Calculated properties

Crystal & Symmetry & Method & Density of states within about 0.2 eV of the Fermi level [states/eV per atom] & Shear modulus (Hill average) [GPa] & Young's modulus (Hill average) [GPa] & Poisson's ratio (Hill average) & Longitudinal speed of sound in a polycrystal [km/s] & Transverse speed of sound in a polycrystal [km/s] \\
\hline
HfWO₄ & P4/mmm, #123 & PBE & 0.781 & 110.8 & 293.0 & 0.322 & 6.119 & 3.137 \\